Ga3AlP2As2 in Pm, neutral vacant gallium site (Va_Ga) (site 1 of 3), 32-atom simulation cell; DFT (r2SCAN) (remark: doubtful: the moment doesn't fit the electron count, so bands are partly filled on this k-mesh); total spin magnetic moment of the cell 1.889 μ_B; largest local magnetic moment (spin contribution) 0.294 μ_B
Ca2Zn4InGa3 in P-4m2, neutral vacant zinc site (Va_Zn) (site 3 of 3), 30-atom simulation cell; DFT (r2SCAN); mean density of states in a window of roughly ±0.4 eV centred on EF 0.352 states/eV per atom
PbCN2 in Pnma, sheet, 1 layer; DFT (LDA); cleavage energy 0.50 J/m2
ZrReS4 in C2/m, atomically thin sheet, 2-layer; rVV10; work function 5.87 eV